Calculated properties

| crystal | space group | system | functional | mean outward shift of the defect site's first shell of neighbours [Å] | largest shift of a host atom [Å] |
|---|---|---|---|---|---|
| orthorhombic SiSe2 | Ibam | neutral missing Se atom (VSe), +1.5% biaxial strain in the (100) plane, 36-atom supercell | rev-vdW-DF2 | -0.077 | 0.389 |
| Al2Os | I4/mmm | neutral missing Os atom (VOs), -1.6% biaxial strain in the (001) plane, 27-atom supercell | DFT-PBE | -0.031 | 0.079 |
| rock-salt BaTe | - | neutral missing Ba atom (VBa), supercell size: 32 atoms | DFT-PBE | 0.097 | 0.097 |
| orthorhombic Ba2SiO4 | Pnma | neutral missing O atom (VO) (site 1 of 3), supercell size: 28 atoms | DFT-PBEsol | -0.147 | 0.155 |
| InGaAsBi | R3m | neutral As-on-Bi antisite, 28-atom cell | DFT-PBE | -0.193 | 0.196 |
| Ba2ZrPbO6 | Fm-3m | neutral Pb-on-Ba antisite, 40-atom cell | DFT-PBEsol | -0.004 | 0.014 |
| Al2Ga2InAs5 | Cm | neutral missing As atom (VAs) (next to 4 Ga), supercell size: 30 atoms | DFT-PBEsol | -0.211 | 0.575 |
| W4Se5S3 | Cm | neutral S on the W site (SW) (site 4 of 4), supercell size: 24 atoms | PBE+D3(BJ) | 0.029 | 0.139 |